Computed values

the reaction (Cp)* + O* → cyclo[CCHCHCHCH]* + OH* on Ru(10-15) by optB88-vdW//rev-vdW-DF2 (remark: not checked against measurements) → ΔE_r (each adsorbed species calculated separately) 0.17 eV
surface reaction AlH3Cl(ads) + MoCl4(ads) → MoHCl4(ads) + AlH2Cl(ads) on Mo(110) by rev-vdW-DF2 (remark: this method puts whole depositions too far uphill; a bond is so stretched that an adsorbate may be little more than its pieces) → ΔE_r (each adsorbed species calculated separately) 0.58 eV